Calculations on Ti3Mo (space group Cmcm) with EAM (force field) yield a lowest q = 0 optical phonon frequency ν_opt (minus sign if imaginary) of 71.22 cm^-1.

With PET-OMAD-S+D3(BJ) (machine-learned potential), we obtain for K2Li2HfS4 (space group C2/m) a lowest q = 0 optical phonon frequency ν_opt (minus sign if imaginary) of 84.33 cm^-1.

Calculations on WNi2 (space group I4/mmm) with DFT-PBEsol yield a lowest q = 0 optical phonon frequency ν_opt (minus sign if imaginary) of 140.4 cm^-1.

With PET-MAD-S 1.6 (machine-learned potential), we obtain for orthorhombic tungsten molybdenum oxide WMoO5 (space group Pmma) a lowest q = 0 optical phonon frequency ν_opt (minus sign if imaginary) of -223.1 cm^-1.

With SevenNet-l3i5 (machine-learned potential), we obtain for hexagonal zirconium titanium silicide ZrTiSi (space group P-62m) a lowest q = 0 optical phonon frequency ν_opt (minus sign if imaginary) of 123.1 cm^-1.

Calculations on Ba2Cu2ZnO2S2 (space group I4/mmm) with DFT-PBEsol yield a lowest q = 0 optical phonon frequency ν_opt (minus sign if imaginary) of 58.90 cm^-1.

Calculations on orthorhombic strontium lead vanadium oxide SrPb3V2O8 (space group Amm2) with SevenNet-0 (machine-learned potential) (remark: doubtful: it relaxed to a cell whose proportions differ from the given one's by over 8%) yield a lowest q = 0 optical phonon frequency ν_opt (minus sign if imaginary) of -82.58 cm^-1.

With DFT-PBEsol, we obtain for tetragonal LaSrO2Br (space group I4mm) a lowest q = 0 optical phonon frequency ν_opt (minus sign if imaginary) of 26.31 cm^-1.

With DFT-PBEsol, we obtain for cubic barium iron hydride Ba2FeH6 (space group Fm-3m) a lowest q = 0 optical phonon frequency ν_opt (minus sign if imaginary) of 101.6 cm^-1, an onset energy of strong light absorption (abs. coeff. 10/μm) of 2.965 eV, a 589 nm reflectivity of 17.99 %, a RI at 589 nm of 2.466, an extinction coefficient k at 589 nm of 0.124 and a RI at 193 nm of 2.525.

With PET-OMat-S (machine-learned potential), we obtain for trigonal lanthanum titanium nickel germanide LaTiNi2Ge2 (space group P-3m1) a lowest q = 0 optical phonon frequency ν_opt (minus sign if imaginary) of 91.93 cm^-1.

With PET-OMat-S (machine-learned potential), we obtain for rhombohedral tricobalt carbide (Co3C) (space group R-3c) a lowest q = 0 optical phonon frequency ν_opt (minus sign if imaginary) of 119.6 cm^-1.

Calculations on orthorhombic LaGaAsBi (space group C222_1) with PET-MAD-S 1.6 (machine-learned potential) yield a lowest q = 0 optical phonon frequency ν_opt (minus sign if imaginary) of 37.13 cm^-1.